Simulation summary

formula	symmetry	case	method	remark	substitutional energy [eV]
AlB5N6	Cm, monoclinic	P_N (site 3 of 6), 1/24 substitution	PBE+D3(BJ)	doubtful: it includes the strain energy of another functional's geometry	4.26
manganese sulfide	R-3m, rhombohedral	Cd_Mn, 1/14 substitution	r2SCAN meta-GGA	doubtful: it includes the strain energy of another functional's geometry	0.99